Simulation summary

compound & space group & case & theory & remark & result \\
\hline
Ti2NbAl3 & Cmmm & Zn substituting for Al (next to 4 Al, 2 Nb and 6 Ti), 1 in 18 & r²SCAN & - & density of states within about 0.4 eV of the Fermi level 0.640 states/eV per atom \\
Ru4Pt3 & I4/mmm & (110) surface, 5.7 Å film & HSE06 & - & density of states within about 0.2 eV of the Fermi level 0.771 states/eV per atom \\
(110)-oriented orthorhombic Ba2Pt3 surface & No. 64 & 4.9 Å thick film & r²SCAN & - & mean distance to the nearest neighbour 2.768 Å; distance between the film's outermost nuclei 4.167 Å; shortest distance between two atoms 2.555 Å \\
MoNi2Zn & P4/mmm & - & PBEsol & - & lowest optical phonon at the zone centre (negative if imaginary) 143.9 cm⁻¹ \\
monoclinic Cu2Al2S3Se & No. 5 & Zn substituting for Al, site fraction 1/8 & r²SCAN & - & lattice constant a 11.92 Å; lattice constant b 5.360 Å; lattice constant c 5.372 Å; mean distance from the doped site to its 4 nearest neighbours 2.346 Å; change in volume per atom 0.254 % \\
rhombohedral Mg3Zn5O8 & No. 160 & Sb substituting for Mg (site 3 of 3), site fraction 1/9 & PBEsol & - & substitution energy 5.59 eV \\
Au3Sn2Sb & C2/c & - & HSE06 & - & density of states within about 0.4 eV of the Fermi level 0.337 states/eV per atom \\
tetragonal Pt6Cu3NiAl6 & No. 107 & - & r²SCAN & - & density 11.64 g/cm³; mean distance to the nearest neighbour 2.522 Å; lattice constant a 5.549 Å; lattice constant c 14.66 Å; mean distance from Cu to its 12 nearest neighbours 2.729 Å; mean distance from Ni to its 12 nearest neighbours 2.714 Å \\
rhombohedral Ge7Si5C2 & No. 160 & Sn substituting for Ge (site 7 of 7), site fraction 1/21 & PBEsol & - & substitution energy 0.89 eV \\
Hf2ZrS3Se3 & P31m & sheet, 1 layer & optB86b-vdW & doubtful: it includes the strain energy of another functional's geometry & formation energy -1.46 eV/atom \\
(110)-oriented orthorhombic Mo2C surface & No. 58 & 10.4 Å thick film & HSE06 & doubtful: it includes the strain energy of another functional's geometry & surface energy 2.98 J/m2 \\
cubic Ba3Pt4Sn4 & No. 217 & Sb substituting for Sn, 12.5% Sb doping & HSE06 & - & density of states within about 0.4 eV of the Fermi level 0.463 states/eV per atom \\
(11-20)-oriented rhombohedral CoCu5Sn6 surface & No. 148 & 3.5 Å thick film & BEEF-vdW & doubtful: it includes the strain energy of another functional's geometry & surface energy 0.72 J/m2 \\
orthorhombic Ag6Cu5Al & No. 38 & neutral Cu vacancy (next to 4 Ag and 8 Cu), 36-atom supercell & HSE06 & - & density of states within about 0.4 eV of the Fermi level 0.252 states/eV per atom \\
monoclinic LuBiO4 & No. 15 & N substituting for O (3-fold site), site fraction 1/16 & HSE12 & - & computed gap between filled and empty levels 2.276 eV; net spin moment of the cell 1 μB; largest spin moment on one atom 0.771 μB \\
Zn7Se2Te5 & Cm & Sb substituting for Te (site 1 of 5), 1 in 15 & r²SCAN & - & substitution energy 1.66 eV \\